Calculated properties

Crystal & Space group & System & Method & Result \\
\hline
CoNi(11-20) surface & P-6m2 & 7.3 Å film & DFT (PBEsol) & surface energy per unit area 2.94 J/m2 \\
Sc2Zr3TiNb2C8 & C2/m & - & r²SCAN+rVV10 & cell volume per atom 12.0 Å³ per atom \\